First-principles data

At the LAK level, rhombohedral NaLiClBr (space group R3m) (at a pressure of 0.5 GPa) shows a volume per atom of 21 Å3/atom.
According to GGA-PBEsol, orthorhombic Nb3Al5 (space group Pmmm) has a ΔHf of -0.3 eV per atom.